Computed values

crystal & case & functional & remark & core-level Hf 4f7/2 binding-energy shift (relative to the substrate's own line) [eV] & initial-state part of the Hf 4f7/2 shift (relative to the substrate's own line) [eV] & final-state (screening) part of the Hf 4f7/2 shift (relative to the substrate's own line) [eV] \\
\hline
a-HfO2 with F coverage of 6.7 nm⁻² & surface Hf atom (bonded to 5 O and F, and to C of the adsorbate; 3.3 Å below the adsorbate-free surface's top heavy atom) beside intact adsorbed AlEt3, adsorbed at a surface density of 0.84 × 10¹⁴ per cm² & r2SCAN ΔSCF on r2SCAN+rVV10 geometries & its lab check passed, but had no case like this; one small patch, and a learned potential made the glass; the surface is metastable, as it has a lower form; less sure for a transition metal in a compound & 0.72 & 0.85 & -0.13 \\